DFT results

1. transition state in the aqueous oxidation of the Si-H bond of SiH2(SiH3)-H (a cluster model of silicon) by H2O2 with HCl, 3 further explicit waters, etchant at 1 mol/L, its parts already together, one-step oxidation; at this point: Si-O forms, H-O forms, Si-H breaks, O-O breaks and H transfer: ωB97M-V/SMD//B3LYP-D4 (remark: probably too high, as this functional overestimates saddles with a long O-O bond) Si–H(leaving group) Wiberg bond index 0.65, intrinsic atomic orbital (IAO) charge on the Si center 0.46 e, intrinsic atomic orbital (IAO) charge of the departing hydrogen -0.03 e, Si-O Wiberg bond order (forming bond) 0.12